First-principles data

With WC, we obtain for Ru$_{11}$Co [Pmm2, no. 25] a near-Fermi-level density of states (DOS, window half-width ≈ 0.4 eV) of 0.935 states/eV per atom, a spin polarization near the Fermi level of 0.17 % and a maximum local spin moment of 0.673 μ_B.

Calculations on WMo2ReS8 [Pmm2, no. 25] (uniaxial [001] strain of +1.5%) with LDA yield a near-Fermi-level density of states (DOS, window half-width ≈ 0.4 eV) of 0.235 states/eV per atom.

Calculations on Si$_2$SbAsTe$_5$ [P3m1, no. 156] (P3m1 ordered phase, 10% dissimilar pairs) with r2SCAN yield a near-Fermi-level density of states (DOS, window half-width ≈ 0.4 eV) of 0.329 states/eV per atom.

With rev-vdW-DF2, we obtain for WSn$_3$STe$_7$ [Pm, no. 6] (lattice fixed to that of WMo$_3$STe$_7$) a near-Fermi-level density of states (DOS, window half-width ≈ 0.4 eV) of 0.496 states/eV per atom.

Calculations on ordered PtGe$_{0.25}$Si$_{0.75}$ [P2$_1$/m, no. 11] with PBE yield a near-Fermi-level density of states (DOS, window half-width ≈ 0.4 eV) of 0.258 states/eV per atom.

Calculations on TaTiS$_2$Se$_2$ [P3m1, no. 156] with PBE+D3(BJ) yield a near-Fermi-level density of states (DOS, window half-width ≈ 0.4 eV) of 0.533 states/eV per atom.

With r2SCAN, we obtain for Ti$_7$NiSi$_8$ [Pm, no. 6] (+2.4% (001) biaxial strain) a near-Fermi-level density of states (DOS, window half-width ≈ 0.4 eV) of 0.585 states/eV per atom, an E$_{strain}$ of 11.31 meV atom⁻¹ and a direction-averaged in-plane stress σ$_{ip}$ (positive for tension) of 5.030 GPa.

With PBE+D3(BJ), we obtain for TaMoS4 [P-3m1] (-0.8% biaxial strain in the (10-10) plane) (remark: doubtful) a near-Fermi-level density of states (DOS, window half-width ≈ 0.4 eV) of 0.317 states/eV per atom.

Calculations on B2 MnZn [Pm-3m] (-0.8% biaxial strain in the (001) plane) with optB88-vdW yield a near-Fermi-level density of states (DOS, window half-width ≈ 0.4 eV) of 0.681 states/eV per atom and a maximum local spin moment of 3.275 μ_B. Measurements on unstrained Mn0.50Zn0.50 (alloy, β1, CsCl type, Pm-3m) find an ordered moment of 3.4 μB (for Mn, canted, total Mn moment, neutron diffraction).

Calculations on Pt$_3$Ni$_3$GeSi$_5$ [Pm, no. 6] ([010]–[001] shear strain: +2.4%) with vdW-DF-cx (remark: doubtful) yield a near-Fermi-level density of states (DOS, window half-width ≈ 0.4 eV) of 0.267 states/eV per atom.

With PBE, we obtain for Ti$_4$CN$_3$ [Pmmm, no. 47] (3 GPa) a near-Fermi-level density of states (DOS, window half-width ≈ 0.4 eV) of 0.353 states/eV per atom.

With LDA, we obtain for NbWMo$_2$Se$_8$ [P3m1, no. 156] a near-Fermi-level density of states (DOS, window half-width ≈ 0.4 eV) of 0.213 states/eV per atom.

Calculations on TaVO$_4$ [Pmmm, no. 47] with PBEsol yield a near-Fermi-level density of states (DOS, window half-width ≈ 0.4 eV) of 0.487 states/eV per atom, a spin polarization near the Fermi level of 70.53 % and a maximum local spin moment of 1.598 μ_B.

With LDA, we obtain for InNaO [P4/mmm, no. 123] a near-Fermi-level density of states (DOS, window half-width ≈ 0.4 eV) of 0.218 states/eV per atom.

With PBE, we obtain for T2-W$_5$B$_2$Si a near-Fermi-level density of states (DOS, window half-width ≈ 0.4 eV) of 0.521 states/eV per atom.

Calculations on Pt$_3$LiPd [P2/m, no. 10] with PBE yield a near-Fermi-level density of states (DOS, window half-width ≈ 0.4 eV) of 0.823 states/eV per atom.

With LDA, we obtain for WTiMo2Te8 [Pm, no. 6] (+4.5% biaxial strain parallel to (010)) a near-Fermi-level density of states (DOS, window half-width ≈ 0.4 eV) of 0.500 states/eV per atom.

With r2SCAN+rVV10, we obtain for W$_2$MoZrS$_8$ [P-6m2, no. 187] a near-Fermi-level density of states (DOS, window half-width ≈ 0.4 eV) of 0.136 states/eV per atom.

With LDA, we obtain for CoNiSi4 [R-3m] a near-Fermi-level density of states (DOS, window half-width ≈ 0.4 eV) of 0.205 states/eV per atom.

Calculations on TeSe$_3$ [P4/mmm, no. 123] with r2SCAN yield a near-Fermi-level density of states (DOS, window half-width ≈ 0.4 eV) of 0.551 states/eV per atom and a configurational energy (Cmmm ordering taken as zero) of 48.18 meV atom⁻¹.

Calculations on NbMoO$_4$ [C2/m, no. 12] (ε$_{biax}$ = +2.4% in the (010) plane, all other strains zero) with LDA yield a near-Fermi-level density of states (DOS, window half-width ≈ 0.4 eV) of 0.290 states/eV per atom.

Calculations on ordered Ta$_{0.5}$Nb$_{0.5}$Al$_3$ [C2/m, no. 12] (+2.4% uniaxial strain parallel to [001]) with r2SCAN yield a near-Fermi-level density of states (DOS, window half-width ≈ 0.4 eV) of 0.146 states/eV per atom, an E$_{strain}$ of 7.278 meV atom⁻¹ and a uniaxial stress (+ tensile, − compressive) of 6.113 GPa.

With PBE+D3(BJ), we obtain for Mo3 Re1 S5 Se3 [P3m1] a near-Fermi-level density of states (DOS, window half-width ≈ 0.4 eV) of 0.247 states/eV per atom, a spin polarization near the Fermi level of 16.38 % and a maximum local spin moment of 0.363 μ_B.

With PBE, we obtain for Ag4In7Sn [P-43m] a near-Fermi-level density of states (DOS, window half-width ≈ 0.4 eV) of 0.397 states/eV per atom.

Calculations on TiVO$_4$ [Pnc2, no. 30] (-3% uniaxial strain parallel to [001]) with r2SCAN (remark: doubtful: the run may have ended in a false, metastable or unconverged electronic or spin state) yield a near-Fermi-level density of states (DOS, window half-width ≈ 0.4 eV) of 0.377 states/eV per atom, a maximum local spin moment of 1.037 μ_B, an E$_{strain}$ of 12.09 meV atom⁻¹ and a uniaxial stress (+ tensile, − compressive) of -6.691 GPa.

With LDA, we obtain for Mn5Si3-type Zr$_5$Si$_3$ [P6$_3$/mcm, no. 193] a near-Fermi-level density of states (DOS, window half-width ≈ 0.4 eV) of 0.555 states/eV per atom.

Calculations on ZnCuRh$_4$O$_8$ [F-43m, no. 216] with PBE yield a near-Fermi-level density of states (DOS, window half-width ≈ 0.4 eV) of 0.393 states/eV per atom.

Calculations on Nb$_3$WO$_8$ [P2/m, no. 10] (+2% (001) biaxial strain) with PBE yield a near-Fermi-level density of states (DOS, window half-width ≈ 0.4 eV) of 0.492 states/eV per atom, an E$_{strain}$ of 7.761 meV atom⁻¹ and a direction-averaged in-plane stress σ$_{ip}$ (positive for tension) of 5.090 GPa.

With PBEsol, we obtain for ordered W$_{0.5}$Mo$_{0.5}$Al$_5$ [P312, no. 149] a near-Fermi-level density of states (DOS, window half-width ≈ 0.4 eV) of 0.191 states/eV per atom.

Calculations on HfTi5N6 [P-6m2] with optB88-vdW yield a near-Fermi-level density of states (DOS, window half-width ≈ 0.4 eV) of 0.368 states/eV per atom.

Calculations on yavapaiite-type BaMoP$_2$O$_8$ (ε$_{biax}$ = +2% in the (001) plane, all other strains zero) with PBEsol (remark: doubtful) yield a near-Fermi-level density of states (DOS, window half-width ≈ 0.4 eV) of 0.237 states/eV per atom and a spin polarization near the Fermi level of 99.05 %.

With PBEsol, we obtain for HfNb$_5$N$_6$ [P-6m2, no. 187] (lattice fixed to that of HfZr$_5$N$_6$) a near-Fermi-level density of states (DOS, window half-width ≈ 0.4 eV) of 0.355 states/eV per atom.